Computed values

[HSE06 hybrid DFT] sapphire (Al2O3), sulfur dopant on an oxygen site (S(O)), charge +1, spin 1/2, about C2 symmetry, nucleus: S with 4 Al at 2.13 to 2.28 Å, part of the defect and with the most spin (remark: this charge is never the stable one; the isotropic part lacks core polarization): smallest-magnitude principal value of the ³³S hyperfine tensor = -46.8 MHz, intermediate-magnitude principal value of the ³³S hyperfine tensor = -47.3 MHz, ³³S principal hyperfine coupling constant of largest magnitude = 170 MHz